[DFT (PBEsol)] Fe2Zn2OTe3 (No. 17), neutral iron vacancy (V_Fe), 32-atom simulation cell, with respect to the elemental phases: defect formation energy = -0.88 eV
[vdW-DF-C09] Ga4NP2As (No. 156), neutral arsenic vacancy (V_As), 32-atom simulation cell, with respect to the elemental phases (remark: doubtful: it includes the strain energy of another functional's geometry): defect formation energy = 2.15 eV
[r²SCAN+D4+SOC] In3Al5P6Sb2 (No. 8), neutral indium vacancy (V_In) (site 1 of 3), 48-atom simulation cell, with respect to the elemental phases (remark: doubtful: it includes the strain energy of another functional's geometry): defect formation energy = 3.60 eV
[r²SCAN+rVV10] Mn-Au-Ga compound MnAu2Ga (No. 225), neutral antisite manganese on the gold sublattice (Mn_Au), 32-atom simulation cell, with respect to the elemental phases: defect formation energy = 0.29 eV